* NaV2Te4 (space group C2/m): PBEsol ρ$_{calc}$ 6.10 g/cm3, ΔE vs. competing phases 2 meV atom⁻¹, electronic DOS g(E$_{F}$) 0.55 per eV per atom
* BaBiSb (space group P$\bar{6}$m2): PBEsol heat of formation -0.7 eV/atom
* Zr$_{3}$TiSn$_{4}$O$_{12}$ (space group R3m): HSE06 average volume per atom 14 Å³/atom
* LuBi$_{3}$O$_{6}$ (space group R$\bar{3}$): r²SCAN net magnetic moment μ 0.0 μB per atom
* Al2TeO6 (space group Pbcn), (021) surface: r²SCAN surface energy γ 1.6 J/m2
* LiPd$_{2}$Cu$_{2}$ (space group I4/mmm): r²SCAN average volume per atom 13 Å³/atom
* CuPd$_{3}$O$_{4}$ (space group Pmna), temperature: 300: Boltzmann equation in r2SCAN+U (remark: without scattering by spins) mean phonon thermal conductivity κ$_{ph}$ at 300 K calculated using r2SCAN with a Hubbard U correction 56.5 W/mK, lowest directional κ$_{L}$ at 300 K (r2SCAN+U, phonon BTE) 51.18 W/mK, κ$_{lat}$ anisotropy ratio (max/min) at 300 K from BTE calculations using r2SCAN with a Hubbard U correction 1.16
* Al$_{2}$BiSb$_{2}$ (space group Pmn2$_{1}$): r²SCAN net magnetic moment μ 0.0 μB per atom
* InAl$_{11}$O$_{17}$ (space group P6$_{3}$/mmc): r²SCAN net magnetic moment μ 0.0 μB per atom
* Fe$_{2}$Zn(1 0 3) slab (space group Immm): r²SCAN work function Φ 4.6 eV
* Hf$_{2}$IrCuSn$_{2}$ (space group I$\bar{4}$2d), temperature: 600, bands: hse06, carriers: electrons, doping: 19: perturbation theory (r2SCAN) high-frequency dielectric constant used as input to AMSET 19.3
* In$_{2}$Si$_{2}$O$_{7}$ (space group Fd$\bar{3}$m), temperature: 300, mass of: In, mass: 27.0: Boltzmann equation in PET-MAD, on a structure that the potential relaxed and DFT didn't, with In's mass set to 27 off-diagonal share of the phonon thermal conductivity at 300 K (BTE, machine-learned force field, mass of one atomic species changed) 23.44 %, 4ph share of the total scattering rate of heat-carrying phonons at 300 K (phonon BTE with an ML potential, mass substitution on one element) 10.9 %, phonon mean free path at 50% cumulative lattice thermal conductivity at 300 K (BTE, machine-learning potential, one element's mass changed) 7.8 nm, κ$_{lat}$(300 K) along the a axis from the BTE with MLIP force constants and mass substitution on one element 5.12 W/mK, lattice thermal conductivity along the b axis at 300 K from the Boltzmann transport equation using a machine-learning potential with the atomic mass of one element changed 5.12 W/mK, lattice thermal conductivity along the c axis at 300 K (BTE, machine-learning potential) with the atomic mass of one element changed 5.12 W/mK
* NiSi(BO$_{3}$)$_{2}$ (space group R$\bar{3}$), temperature: 300, mass of: Ni, mass: 24.3: Boltzmann equation in r2SCAN+U, with Ni's mass set to 24.3 (remark: without scattering by spins) b-axis κ$_{L}$ at 300 K (r2SCAN+U, phonon BTE, one element's mass altered) 35.51 W/mK, lattice thermal conductivity along the c axis at 300 K (BTE, r2SCAN+U, one element's mass altered) 21.52 W/mK
* Mg$_{3}$GaO(3 1 0) slab (space group Pm$\bar{3}$m): PBEsol surface energy γ 0.9 J/m2
* CrB-type ThPt: linear response in r2SCAN electron-phonon coupling constant λ (r2SCAN) 0.35
* MoGe (space group Pnma): r²SCAN net magnetic moment μ 0.0 μB per atom
* Sc$_{3}$Ni$_{2}$In$_{3}$ (space group P$\bar{6}$2m): r²SCAN average volume per atom 19 Å³/atom
* HfTaWB$_{2}$ (space group Amm2): r2SCAN, harmonic r²SCAN maximum phonon frequency ω$_{max}$ 654 cm^-1, lowest wavenumber of the cell-doubling phonons calculated with r2SCAN (negative if imaginary) 77 cm^-1, ratio of the upper to the lower edge of the first phononic band gap (r2SCAN, 1 if gapless) 2.24
* Ti$_{4}$N$_{3}$ (space group C2/m): r²SCAN heat of formation -1.8 eV/atom
* LiCu$_{2}$Ge (space group Fm$\bar{3}$m): r²SCAN ρ$_{calc}$ 6.91 g/cm3, ΔE vs. competing phases 16 meV atom⁻¹, E$_{coh}$ per atom 3.48 eV/atom, electronic DOS g(E$_{F}$) 0.23 per eV per atom
* pyrite-type ZnSe$_{2}$(5 1 1) slab: r2SCAN+rVV10 (remark: may be polar) surface energy γ 0.5 J/m2
* Mo$_{2}$RuAl$_{4}$B$_{2}$ (space group Pmmn): r²SCAN ρ$_{calc}$ 6.34 g/cm3, ΔE vs. competing phases 8 meV atom⁻¹, E$_{coh}$ per atom 5.49 eV/atom, electronic DOS g(E$_{F}$) 0.19 per eV per atom
* Ge$_{4}$Re$_{3}$Te$_{3}$ (space group Im$\bar{3}$m): r2SCAN+rVV10 heat of formation 0.1 eV/atom
* AuAt (space group F$\bar{4}$3m): r2SCAN+rVV10 incompressibility 42 GPa
* NbSiB (space group Cmcm): PBEsol heat of formation -0.7 eV/atom
* SbAs (space group P6$_{3}$mc): r2SCAN with the gap of HSE06, with independent particles thin-film extinction coefficient (k) at λ = 365 nm 1.48, film refractive index at 365 nm 3.85
* ordered AgSe$_{0.5}$S$_{0.5}$ (space group R$\bar{3}$m): r2SCAN+rVV10 net magnetic moment μ 0.0 μB per atom
* Tl$_{2}$ZnSiTe$_{4}$ (space group I$\bar{4}$2m): HSE06 calculated minimum direct energy gap 1.00 eV
* Ba$_{2}$Ca$_{4}$Ge$_{3}$N$_{4}$ (space group Ccce): a learned potential, on a structure that the potential relaxed and DFT didn't V$_{MLIP}$ (MLIP-relaxed geometry, not DFT-relaxed) 22.68 Å³/atom, E$_{f}$ (MLIP energy and geometry, not DFT-relaxed) -0.738 eV/atom, ML-potential decomposition energy (negative if stable, structure relaxed by the potential and not by DFT) 103 meV atom⁻¹
* Cu3Ge (space group P63cm): r²SCAN incompressibility 132 GPa
* Sr$_{9}$Ni$_{7}$O$_{21}$ (space group R$\bar{3}$c): r2SCAN+U (remark: the magnetic order is undecided) largest atom-resolved magnetic moment 1.68 Bohr magnetons, magnetisation μ$_{0M}$ 0.00 T, energy of the lowest non-ferromagnetic order relative to the ferromagnetic state 0.0 meV per magnetic atom
* Zn$_{2}$HfTiN$_{4}$(0 1 1) slab (space group Pc): r²SCAN surface energy γ 1.7 J/m2